Simulation summary

* Pt$_3$Al intermetallic (P4/mbm): PBEsol average DOS within approximately ±0.4 eV of the Fermi level 0.531 states/eV per atom